Ag2CdSiSeS3 (Cm), at 300 K | r2SCAN meta-GGA | frequency below which heat is carried in 100 nm grains (50%): 29 cm-1 | frequency below which heat is carried in 100 nm grains (90%): 157 cm-1
Mg1 N2 Zr1 (I41/amd), evaluated at temperature T = 600 K | r2SCAN meta-GGA | frequency below which heat is carried in 100 nm grains (50%): 121 cm-1 | frequency below which heat is carried in 100 nm grains (90%): 429 cm-1
Ba1 O6 Ru1 Sb1 (P312), evaluated at temperature T = 600 K | r2SCAN meta-GGA | frequency below which heat is carried in 100 nm grains (50%): 75 cm-1 | frequency below which heat is carried in 100 nm grains (90%): 275 cm-1
ordered Bi2Te1.5Se1.5 (Cm), evaluated at temperature T = 300 K | r2SCAN+rVV10 | frequency below which heat is carried in 100 nm grains (50%): 29 cm-1 | frequency below which heat is carried in 100 nm grains (90%): 93 cm-1
Ag1 F6 K1 Rb1 (Cm), evaluated at temperature T = 300 K | r2SCAN meta-GGA | frequency below which heat is carried in 100 nm grains (50%): 46 cm-1 | frequency below which heat is carried in 100 nm grains (90%): 122 cm-1
ordered Ba0.5Sr0.5CuO2 (Amm2), evaluated at temperature T = 300 K | r2SCAN meta-GGA | frequency below which heat is carried in 100 nm grains (50%): 75 cm-1 | frequency below which heat is carried in 100 nm grains (90%): 290 cm-1
MgTiIrGa (F-43m), at 300 K | r2SCAN meta-GGA | frequency below which heat is carried in 100 nm grains (50%): 81 cm-1 | frequency below which heat is carried in 100 nm grains (90%): 166 cm-1
Sr2MnTiO6 (P4/mmm), at 300 K | r2SCAN+U | frequency below which heat is carried in 100 nm grains (50%): 176 cm-1 | frequency below which heat is carried in 100 nm grains (90%): 379 cm-1